| Compound | Space group | Case | Method | Result |
|---|---|---|---|---|
| YPd5Al4 | P4/mmm | -0.75% uniaxial strain along [100] | HISS | calculated band-gap energy 0.0 eV |
| tetragonal Fe2Co5Ni | No. 139 | - | PBEsol | calculated band-gap energy 0.0 eV |
| SrSnO3 | Imma | +2% biaxial strain in the (100) plane | LMBJ | electron effective mass m* 0.36 m0 |
| trigonal TiPtS4 | No. 164 | - | r2SCAN+rVV10 | calculated minimum direct energy gap 0.708 eV |